{"compound": "SrLuAuS3", "space_group": "Cmcm, #63", "method": "DFT-r2SCAN", "remark": "without LO-TO splitting", "highest phonon wavenumber at q = 0 (without LO–TO splitting) [cm^-1]": 317}
{"compound": "ZrSn2S2Se4", "space_group": "P3m1, #156", "method": "rVV10", "remark": "doubtful: the gap is so narrow that the bands may be inverted", "hole effective mass (harmonic mean over directions) [m0]": 0.288}
{"compound": "Y2ScNiCu2Al3", "space_group": "Amm2", "method": "DFT-HSE06", "calculated E_gap [eV]": 0.00}
{"compound": "SnPb3C2Ge2", "space_group": "Pmm2, #25", "method": "DFT-PBEsol", "lowest optical phonon frequency at Γ (imaginary shown as negative) [cm^-1]": 25.50}
{"compound": "NaRuF6", "space_group": "R-3, #148", "method": "DFT (LDA)", "maximum local spin moment [μ_B]": 2.030}
{"compound": "Mo2P3", "space_group": "P-6m2", "method": "HISS+SOC", "DOS near EF (about ±0.2 eV) [states/eV per atom]": 0.143}
{"compound": "La3Zn2", "space_group": "I4/mmm, #139", "method": "DFT-r2SCAN", "DOS near EF (about ±0.4 eV) [states/eV per atom]": 0.991}
{"compound": "LaTi2PdAu", "space_group": "I4mm, #107", "system": "constrained to the LaTi2PdRh lattice", "method": "MACE-MPA-0 (machine-learned potential)", "remark": "without LO-TO splitting", "highest phonon wavenumber at q = 0 (without LO–TO splitting) [cm^-1]": 224}
{"compound": "Al2SbAs", "space_group": "P4/mmm, #123", "method": "DFT-PBEsol", "volume per atom [Å^3/atom]": 20.7}
{"compound": "In4PAs3", "space_group": "P3m1, #156", "method": "GFN1-xTB (tight binding)", "elastic constant C44 [GPa]": 12.58, "VRH Poisson's ratio": 0.368, "HV (empirical estimate) [GPa]": 2.466, "speed of sound (longitudinal, polycrystalline) [km s⁻¹]": 3.813, "polycrystalline shear wave velocity [km s⁻¹]": 1.744, "Debye characteristic temperature from elastic data [K]": 193.5}
{"compound": "Ba2SrMgZn2Se6", "space_group": "C2/m", "method": "WC", "calculated E_gap [eV]": 1.87}
{"compound": "CsCl-type H4NF", "system": "[110], [001] shear strain component = +4.5%", "method": "DFT-PBEsol", "total energy per atom referenced to zero strain [meV atom⁻¹]": 0.750, "stress in shear [GPa]": 0.947}
{"compound": "MgZn7SSe7", "space_group": "P3m1, #156", "method": "EV93", "calculated E_gap [eV]": 2.08}
{"compound": "TaTiN2", "space_group": "P321, #150", "method": "DFT-r2SCAN", "volume per atom [Å^3/atom]": 10.9}
{"compound": "disodium cyanamide", "space_group": "C2/m, #12", "method": "DFT-PBEsol", "remark": "without LO-TO splitting", "highest phonon wavenumber at q = 0 (without LO–TO splitting) [cm^-1]": 2030}
{"compound": "Ti6Nb3NiPd2", "space_group": "Cmmm", "system": "+1.12% shear strain between [100] and [001]", "method": "DFT-PBEsol", "remark": "without LO-TO splitting", "highest phonon wavenumber at q = 0 (without LO–TO splitting) [cm^-1]": 272}